Calculated properties

r²SCAN+D3(BJ)-ATM run on NaScZn4N4 in P2/m finished: computed largest eigenvalue gap in the neighborhood of the Fermi level = 1.272 eV, computed E_LUMO − E_HOMO = 1.272 eV